First-principles data

## InGaZnO4 (amorphous), O atom (bonded to 2 Ga and 2 Zn; 2.86 Å from the defect) at interstitial H (charge -1; as H on metal; nearest metals Ga at 1.6 Å, Ga at 2.6 Å, In at 2.7 Å, Zn at 2.9 Å and Ga at 3.0 Å)
LAK on r2SCAN geometries results
remark: such values missed their lab check; a learned potential made the glass; usually not the lowest form at this charge
¹⁷O quadrupolar coupling constant C_Q: -3.76 MHz